Calculated properties

Calculations on a Ga atom (neighbours O at 1.87, 1.96, 1.97, 1.98 and 2.05 Å; nearest metal In at 3.04 Å; 3.98 Å from the defect) at an O vacancy (charge +2; the missing O was bonded to 4 In; nearest metals In at 2.0 Å, In at 2.3 Å, In at 2.3 Å, In at 2.4 Å and Ga at 3.8 Å) in a-In–Ga–Zn–O with cation ratio In:Ga:Zn = 2:3:1 with LAK on r2SCAN geometries (remark: such values missed their lab check; a learned potential made the glass; includes a lasting rearrangement of the glass) yield a nuclear quadrupole coupling constant C_Q of ⁷¹Ga of 14.0 MHz and an EFG tensor asymmetry of 0.34. With HSE06 on r2SCAN geometries, we obtain for a Ga atom (with a share of the trapped electrons; neighbours O at 1.84, 1.97 and 2.02 Å; nearest metal Zn at 2.58 Å; 1.48 Å from the defect) at an O vacancy with one H 2.3 Å away (charge -1; as H on metal; the missing O was bonded to 1 In and 2 Ga; the metals nearest to the vacant site are Ga at 1.5 Å, Zn at 1.6 Å, Zn at 2.3 Å, Ga at 2.5 Å and Ga at 3.0 Å) in a-InGaZnO4 (remark: such values missed their lab check; a learned potential made the glass; metals trap two of the electrons, and in HSE06 such forms are almost never as stable as charge +1) a nuclear quadrupole coupling constant C_Q of ⁷¹Ga of -30.9 MHz and an EFG tensor asymmetry of 0.53. Calculations on a Ga atom (bonded to 5 O; 3.15 Å from the defect) at interstitial H (charge -1; as H on metal; nearest metals Ga at 1.6 Å, Ga at 1.7 Å, Ga at 2.8 Å, Ga at 3.0 Å and Ga at 3.1 Å) in a-Ga-Zn-O (cation ratio Ga:Zn = 5:1) with HSE06 on r2SCAN geometries (remark: such values missed their lab check; a learned potential made the glass; usually not the lowest form at this charge; the sign means little, as η is near 1) yield a nuclear quadrupole coupling constant C_Q of ⁷¹Ga of 16.5 MHz. With HSE06 on r2SCAN geometries, we obtain for a Ga atom (bonded to 4 O; 3.60 Å from the defect) at an O vacancy (charge 0; the missing O was bonded to 1 In and 2 Ga; nearest metals Ga at 1.5 Å, Ga at 1.7 Å, In at 2.2 Å, Ga at 3.5 Å and Ga at 3.6 Å) in a-In-Ga-O (cation ratio In:Ga = 1:5) (remark: such values missed their lab check; a learned potential made the glass) a nuclear quadrupole coupling constant C_Q of ⁷¹Ga of 30.5 MHz. With HSE06 on r2SCAN geometries, we obtain for a Ga atom (bonded to 4 O; 3.06 Å from the defect) at an O vacancy (charge +2; the missing O was bonded to 4 Ga; nearest metals Ga at 2.0 Å, Ga at 2.1 Å, Ga at 2.5 Å, Ga at 2.7 Å and Ga at 3.1 Å) in a-Ga2O3 (remark: such values missed their lab check; a learned potential made the glass) a nuclear quadrupole coupling constant C_Q of ⁷¹Ga of 8.7 MHz. With LAK on r2SCAN geometries, we obtain for a Ga atom (bonded to 4 O at 1.81 to 1.89 Å) (the lower in coupling of 2 such) in a-Ga-Zn-O (cation ratio Ga:Zn = 1:1) (melt-quench model no. 6, without defects) (remark: such values missed their lab check; a learned potential made the glass) a nuclear quadrupole coupling constant C_Q of ⁷¹Ga of -20.7 MHz. With r2SCAN with semicore states, we obtain for a Ga atom (bonded to 4 O at 1.81 to 1.91 Å) in amorphous In-Ga oxide (In:Ga = 3:1) (defect-free, quenched sample 6) (remark: such values missed their lab check; a learned potential made the glass) a nuclear quadrupole coupling constant C_Q of ⁷¹Ga of -26.9 MHz. With HSE06 on r2SCAN geometries, we obtain for a Ga atom (bonded to 4 O; 3.16 Å from the defect) at interstitial H (charge -1; as H on metal; nearest metals Ga at 1.7 Å, Zn at 1.9 Å, Ga at 2.5 Å, Ga at 2.6 Å and Ga at 3.2 Å) in a-In–Ga–Zn–O with cation ratio In:Ga:Zn = 1:4:1 (remark: such values missed their lab check; a learned potential made the glass; usually not the lowest form at this charge) a nuclear quadrupole coupling constant C_Q of ⁷¹Ga of -15.5 MHz. With r2SCAN with semicore states, we obtain for a Ga atom (bonded to 4 O at 1.81 to 1.87 Å) (the lower in coupling of 2 such) in a-In–Ga–Zn–O with cation ratio In:Ga:Zn = 1:2:1 (melt-quench model no. 6, without defects) (remark: such values missed their lab check; a learned potential made the glass) a nuclear quadrupole coupling constant C_Q of ⁷¹Ga of 11.4 MHz. With LAK on r2SCAN geometries, we obtain for a Ga atom (bonded to 4 O; to 5 O without the defect; 2.52 Å from the defect) at an O vacancy holding one H (charge +1; as H on metal; the missing O was bonded to 1 In and 2 Ga; nearest metals Ga at 1.9 Å, In at 2.3 Å, Ga at 2.5 Å, Ga at 2.8 Å and Ga at 3.5 Å) in a-In-Ga-O (cation ratio In:Ga = 1:2) (remark: such values missed their lab check; a learned potential made the glass) a nuclear quadrupole coupling constant C_Q of ⁷¹Ga of 31.6 MHz. Calculations on a Ga atom (bonded to 4 O; 3.96 Å from the defect) at an O vacancy holding one H (charge -1; as H on metal; the missing O was bonded to 2 In and 2 Zn; nearest metals In at 2.0 Å, Zn at 2.0 Å, In at 2.1 Å, Zn at 2.3 Å and Ga at 3.4 Å) in a-In–Ga–Zn–O with cation ratio In:Ga:Zn = 2:1:2 with DFT (r2SCAN) (remark: such values missed their lab check; a learned potential made the glass; it may ionize in a larger cell; metals trap two of the electrons, and in HSE06 such forms are almost never as stable as charge +1) yield a nuclear quadrupole coupling constant C_Q of ⁷¹Ga of -18.6 MHz and an EFG tensor asymmetry of 0.80. With HSE06 on r2SCAN geometries, we obtain for a Ga atom (bonded to 4 O; 2.60 Å from the defect) at an O vacancy (charge 0; the missing O was bonded to 1 In, 1 Ga and 1 Zn; nearest metals Zn at 2.1 Å, In at 2.3 Å, Ga at 2.5 Å, Ga at 2.6 Å and Zn at 3.2 Å) in a-In–Ga–Zn–O with cation ratio In:Ga:Zn = 3:2:1 (remark: such values missed their lab check; a learned potential made the glass) a nuclear quadrupole coupling constant C_Q of ⁷¹Ga of -26.0 MHz. Calculations on a Ga atom (bonded to 4 O; 3.74 Å from the defect) at an O vacancy with one H 2.5 Å away (charge -1; as H on metal; the missing O was bonded to 2 Ga and 2 Zn; the metals nearest to the vacant site are Zn at 1.6 Å, Ga at 2.1 Å, Ga at 2.2 Å, Zn at 2.4 Å and Ga at 3.6 Å) in amorphous Ga-Zn oxide (Ga:Zn = 2:1) with HSE06 on r2SCAN geometries (remark: such values missed their lab check; a learned potential made the glass; metals trap two of the electrons; the sign means little, as η is near 1) yield a nuclear quadrupole coupling constant C_Q of ⁷¹Ga of 14.5 MHz. With DFT (r2SCAN), we obtain for a Ga atom (bonded to 4 O; 3.29 Å from the defect) at interstitial H (charge -1; as H on metal; nearest metals Ga at 1.7 Å, In at 1.9 Å, Zn at 2.8 Å, Zn at 2.9 Å and Zn at 3.2 Å) in amorphous In-Ga-Zn oxide (In:Ga:Zn = 1:1:2) (remark: such values missed their lab check; a learned potential made the glass; usually not the lowest form at this charge; the sign means little, as η is near 1) a nuclear quadrupole coupling constant C_Q of ⁷¹Ga of 15.3 MHz and an EFG tensor asymmetry of 0.96. Calculations on a Ga atom (neighbours O at 1.84, 1.87, 1.92 and 1.97 Å; H at 1.73 Å; nearest metal In at 3.11 Å; 1.73 Å from the defect) at an O vacancy with one H 4.3 Å away (charge -1; as H on metal; the missing O was bonded to 2 In and 1 Ga; the metals nearest to the vacant site are In at 1.8 Å, In at 2.0 Å, In at 2.2 Å, In at 2.3 Å and In at 3.8 Å) in a-In-Ga-O (cation ratio In:Ga = 2:1) with HSE06 on r2SCAN geometries (remark: such values missed their lab check; a learned potential made the glass; it may ionize in a larger cell; metals trap two of the electrons, and in HSE06 such forms are almost never as stable as charge +1) yield a nuclear quadrupole coupling constant C_Q of ⁷¹Ga of -10.4 MHz and an EFG tensor asymmetry of 0.23. Calculations on a Ga atom (bonded to 4 O; 2.80 Å from the defect) at an O vacancy holding one H (charge -1; as H on metal; the missing O was bonded to 1 Ga and 2 Zn; nearest metals Zn at 1.3 Å, Zn at 2.0 Å, Ga at 2.7 Å, Ga at 3.2 Å and Ga at 3.4 Å) in a-Ga-Zn-O (cation ratio Ga:Zn = 1:2) with DFT (r2SCAN) (remark: such values missed their lab check; a learned potential made the glass; metals trap two of the electrons, and in HSE06 such forms are almost never as stable as charge +1) yield a nuclear quadrupole coupling constant C_Q of ⁷¹Ga of 18.1 MHz and an EFG tensor asymmetry of 0.55.